First-principles data

trigonal In$_6$P$_3$NSb$_2$ (P3m1) was studied in PET-MAD-S 1.6 (machine-learned potential), where its ΔH$_f$ equals -0.1 eV/atom.

rhombohedral MgBiSeS (R3m) was studied in TPSS (remark: doubtful: it includes the strain energy of another functional's geometry), where its ΔH$_f$ equals -0.7 eV/atom.

orthorhombic intermetallic FeNi$_3$Ag (Cmcm) was studied in r2SCAN (remark: doubtful: it includes the strain energy of another functional's geometry), where its ΔH$_f$ equals 0.2 eV/atom.

hexagonal Ta$_4$SnC$_2$Se (P$\bar{6}$m2) was studied in PET-MAD-S 1.6 (machine-learned potential), where its ΔH$_f$ equals -0.6 eV/atom.

Within LDA, monoclinic Pd$_2$GeO$_6$ (C2/m) (remark: doubtful: it includes the strain energy of another functional's geometry) is found to have a ΔH$_f$ of -1.1 eV/atom.

Within HSE06, Eu2MgH6 (P-3m1) (remark: doubtful: it includes the strain energy of another functional's geometry) is found to have a ΔH$_f$ of -0.5 eV/atom.

orthorhombic intermetallic W$_2$NiPt (Pmmm) was studied in RPA@r2SCAN, where its ΔH$_f$ equals 0.0 eV/atom.

Within LDA, orthorhombic cadmium vanadium oxide CdV$_2$O$_4$ (Cmcm) (remark: not the ground state; doubtful: it includes the strain energy of another functional's geometry) is found to have a ΔH$_f$ of -2.2 eV/atom.

cubic strontium calcium oxide Sr$_3$CaO$_4$ (Pm$\bar{3}$m) was studied in TM, where its ΔH$_f$ equals -2.9 eV/atom.

tetragonal strontium tantalum oxide SrTa$_7$O$_9$ (P4/mmm) was studied in rSCAN (remark: doubtful: it includes the strain energy of another functional's geometry), where its ΔH$_f$ equals -2.5 eV/atom.

Within r2SCAN, tetragonal scandium tantalum phosphide ScTaP$_2$ (P4/mmm) is found to have a ΔH$_f$ of -1.1 eV/atom.

hexagonal intermetallic YAgAl (P6$_3$/mmc) was studied in BEEF-vdW, where its ΔH$_f$ equals -0.4 eV/atom.